Calculated properties

Calculations on CaP2U (R-3m) with r2SCAN meta-GGA yield a Fermi-level DOS projected onto Ca 3d orbitals (per eV per Ca atom) of 0.22, a Fermi-level DOS projected onto U 6d orbitals (per eV per U atom) of 0.41, a Fermi-level DOS projected onto U 5f orbitals (per eV per U atom) of 1.41 and a Fermi-level DOS projected onto P 3p orbitals (per eV per P atom) of 0.071. Calculations on Al12Mg16Sn (Cm) with r2SCAN meta-GGA yield a Fermi-level DOS projected onto Al 3p orbitals (per eV per Al atom) of 0.33, a Fermi-level DOS projected onto Sn 5s orbitals (per eV per Sn atom) of 0.14 and a Fermi-level DOS projected onto Sn 5p orbitals (per eV per Sn atom) of 0.43. With r2SCAN meta-GGA, we obtain for B2GaHf2Ir5 (P4/mbm) a Fermi-level DOS projected onto Hf 5d orbitals (per eV per Hf atom) of 0.38, a Fermi-level DOS projected onto Ir 5d orbitals (per eV per Ir atom) of 0.26, a Fermi-level DOS projected onto Ga 4s orbitals (per eV per Ga atom) of 0.046, a Fermi-level DOS projected onto Ga 4p orbitals (per eV per Ga atom) of 0.088 and a Fermi-level DOS projected onto B 2p orbitals (per eV per B atom) of 0.11. With r2SCAN+rVV10, we obtain for AuPSn3 (P2_1/m) a Fermi-level DOS projected onto Au 5d orbitals (per eV per Au atom) of 0.073, a Fermi-level DOS projected onto Sn 5s orbitals (per eV per Sn atom) of 0.053, a Fermi-level DOS projected onto Sn 5p orbitals (per eV per Sn atom) of 0.31 and a Fermi-level DOS projected onto P 3p orbitals (per eV per P atom) of 0.14. Calculations on Al3Ga2Sr (C2/m) with r2SCAN meta-GGA yield a Fermi-level DOS projected onto Sr 4d orbitals (per eV per Sr atom) of 0.35, a Fermi-level DOS projected onto Ga 4s orbitals (per eV per Ga atom) of 0.055, a Fermi-level DOS projected onto Ga 4p orbitals (per eV per Ga atom) of 0.30 and a Fermi-level DOS projected onto Al 3p orbitals (per eV per Al atom) of 0.22. With r2SCAN meta-GGA, we obtain for AgAu2Pd (P4/mmm) a Fermi-level DOS projected onto Pd 4d orbitals (per eV per Pd atom) of 0.22, a Fermi-level DOS projected onto Ag 4d orbitals (per eV per Ag atom) of 0.057 and a Fermi-level DOS projected onto Au 5d orbitals (per eV per Au atom) of 0.10. With r2SCAN meta-GGA, we obtain for Ba3Ga4Ge4 (C2/m) a Fermi-level DOS projected onto Ba 5d orbitals (per eV per Ba atom) of 0.33, a Fermi-level DOS projected onto Ga 4s orbitals (per eV per Ga atom) of 0.058, a Fermi-level DOS projected onto Ga 4p orbitals (per eV per Ga atom) of 0.20, a Fermi-level DOS projected onto Ge 4s orbitals (per eV per Ge atom) of 0.020 and a Fermi-level DOS projected onto Ge 4p orbitals (per eV per Ge atom) of 0.16. With r2SCAN+rVV10, we obtain for InSTe (Cmcm) a Fermi-level DOS projected onto In 5s orbitals (per eV per In atom) of 0.042, a Fermi-level DOS projected onto In 5p orbitals (per eV per In atom) of 0.022, a Fermi-level DOS projected onto Te 5s orbitals (per eV per Te atom) of 0.030, a Fermi-level DOS projected onto Te 5p orbitals (per eV per Te atom) of 0.32 and a Fermi-level DOS projected onto S 3p orbitals (per eV per S atom) of 0.048. With r2SCAN meta-GGA, we obtain for InPd2Y (P6_3/mmc) a Fermi-level DOS projected onto Y 4d orbitals (per eV per Y atom) of 0.71, a Fermi-level DOS projected onto Pd 4d orbitals (per eV per Pd atom) of 0.18, a Fermi-level DOS projected onto In 5s orbitals (per eV per In atom) of 0.047 and a Fermi-level DOS projected onto In 5p orbitals (per eV per In atom) of 0.85. Calculations on Al12Au7Y2 (P-3) with r2SCAN meta-GGA yield a Fermi-level DOS projected onto Y 4d orbitals (per eV per Y atom) of 0.54, a Fermi-level DOS projected onto Au 5d orbitals (per eV per Au atom) of 0.056 and a Fermi-level DOS projected onto Al 3p orbitals (per eV per Al atom) of 0.26. Calculations on BaNi2Sn2 (P4/nmm) with r2SCAN meta-GGA yield a Fermi-level DOS projected onto Ba 5d orbitals (per eV per Ba atom) of 0.56, a Fermi-level DOS projected onto Ni 3d orbitals (per eV per Ni atom) of 0.66, a Fermi-level DOS projected onto Sn 5s orbitals (per eV per Sn atom) of 0.040 and a Fermi-level DOS projected onto Sn 5p orbitals (per eV per Sn atom) of 0.59. With r2SCAN meta-GGA, we obtain for AlNi6Si (P4/mmm) a Fermi-level DOS projected onto Ni 3d orbitals (per eV per Ni atom) of 0.80, a Fermi-level DOS projected onto Al 3p orbitals (per eV per Al atom) of 0.067 and a Fermi-level DOS projected onto Si 3p orbitals (per eV per Si atom) of 0.12.